Computed values

Compound & Symmetry & Case & Functional & Remark & Result \\
\hline
Er3ScS6 & P21/m & - & HSE06 hybrid DFT & - & formation enthalpy -2.27 eV per atom \\
(101)-oriented KCu4S3 surface & P4/mmm & - & r2SCAN meta-GGA & - & work function Φ 3.93 eV \\
SrBe3O4 & P-62c & - & derived from the RPA on the volume (on r2SCAN's orbitals) & - & mass density ρ within the random phase approximation (RPA) 3.65 g/cm3 \\
corderoite (Hg3S2Cl2) & - & (100) face & r2SCAN+rVV10 & - & valence band maximum below the vacuum level 6.66 eV \\
In3Te2 & R-3m & - & r2SCAN meta-GGA & - & bulk elastic modulus 33 GPa \\
SrNi4O8 & R-3m & - & r2SCANh & - & formation enthalpy -1.41 eV per atom \\
CePd2GaSi & P4/nmm & - & r2SCAN meta-GGA & the magnetic order is undecided & total magnetic moment per atom 0.00 μ_B/atom \\
CaCo2H6 & Pmma & - & r2SCAN meta-GGA & - & crystallographic density D_x 3.73 g/cm3; E_hull (compound itself excluded from the hull) 80 meV per atom; energy of cohesion 3.07 eV per atom; density of states at the Fermi level 0.15 per eV per atom \\
CuScSe2 & Pnma & - & r2SCAN+rVV10 & - & atomic volume 20.5 Å³ per atom \\
BaPt2P3 & P21/c & - & r2SCAN meta-GGA & - & formation enthalpy -1.04 eV per atom \\
Mg3Ni3MnO8 & R-3m & - & r2SCAN+U & - & bulk elastic modulus 167 GPa \\
RhPt5 & C2/m & - & r2SCAN meta-GGA & - & largest local moment 1.04 μ_B; saturation magnetization 0.37 T; Fermi-level spin polarization magnitude 10 %; magnetic energy difference ΔE = E_other − E_FM (lowest-energy other order) 50 meV per magnetic atom \\